r²SCAN predicts that a Fe-on-Rh substitution (Fe$_\text{Rh}$) (next to 12 Rh) in cubic TaRh$_7$ [Fm-3m, #225] (1 in every 28 substituted) has a lattice constant a of 7.666 Å, a mean distance between the dopant and its 12 nearest neighbours of 2.708 Å and a relative change in mean atomic volume of -0.116 %.
r²SCAN gives CrFe2Ga [F-43m] a lattice constant a of 5.862 Å, a density of 7.697 g/cc, an average nearest-neighbour interatomic distance of 2.538 Å and a mean interatomic distance between gallium and its 8 nearest neighbouring atoms of 2.538 Å.